First-principles data

At the PET-OMAD-S (machine-learned potential) level, Ga3AlAs2N2 [Pm] shows an energy of mixing from Ga3AlN4 and Ga3AlAs4 in the Pm structure of 206.3 meV/atom.